At the G0W0@r2SCAN + r2SCAN relaxation energies level, the Zn interstitial in luzonite-type AlGa3As4 (an ordered alloy) (remark: a lower state may be missing; the guest may have taken a host atom's site; not converged with the cell's size; not checked against measurements) shows a transition level (+2/0) above E_v of 0.86 eV.
At the DD-r2SCAN level, C replacing O adjacent to a missing O atom in α-alumina in R-3c (net spin 1 μB at charge +3 and 0 μB at charge +2) (remark: it has rearranged away from the named sites; one charge is never the lowest (negative U)) shows a triple donor level (+3/+2) above E_v of 3.33 eV and a triple donor level (+3/+2) below E_c of 6.82 eV.